Q: What does HSE06 give for Cr on Ti's site in tetragonal SrTiO3 (space group I4/mcm) (charge 0, spin 1, about C1 symmetry, nucleus: O with 1 Cr at 1.80 Å, 1 Ti at 2.14 Å and 4 Sr at 2.71 to 2.80 Å, 1.8 Å from the atom with the most spin) (remark: some of the distortion may be the host's own)?
A: The p-projected spin magnetization within the atom's PAW sphere is -0.024 electrons.

Q: What does r2SCAN give for cobalt interstitial in amorphous TeO₂ (q = +2, midgap Fermi level, mean over the most stable site in each supercell) (remark: not checked against measurements; a learned potential made the glass)?
A: The solution energy relative to bulk Co is -0.42 eV and the solution energy with a gas-phase Co atom as reference is -5.05 eV.

Task: estimate the harmonic transition-state theory on RPBE//rev-vdW-DF2 result for the reaction SiH3N(CH3)2* → N(CH3)2* + SiH3* on Si-terminated Mo3Si(110) precovered with 3.7 N(CH3)2 per nm² (slab area 1.35 × 10⁻¹⁴ cm² per cell) (remark: the layer rearranges into a higher form than its reference, and a lower one may exist; the search may have missed a lower arrangement of the layer; may be too fast, as any rise to the separated fragments isn't counted).
Answer: log₁₀ of the forward rate constant k_f (s⁻¹) at 200 °C -8.4, log₁₀ of the forward rate constant k_f (s⁻¹) at 300 °C -4.9 and log₁₀ of the forward rate constant k_f (s⁻¹) at 400 °C -2.4

Q: What does r2SCAN give for a Zn atom (bonded to 5 O; 3.22 Å from the defect) at an O vacancy (charge 0; the missing O was bonded to 2 In and 2 Zn; nearest metals In at 1.7 Å, Zn at 2.1 Å, Zn at 2.4 Å, In at 2.6 Å and Zn at 3.2 Å) in a-InZnO (In:Zn = 1:2) (remark: such values missed their lab check; a learned potential made the glass; it may ionize in a larger cell)?
A: The ⁶⁷Zn quadrupole coupling C_Q (eQV_zz/h) is 29.6 MHz and the quadrupole asymmetry parameter η is 0.06.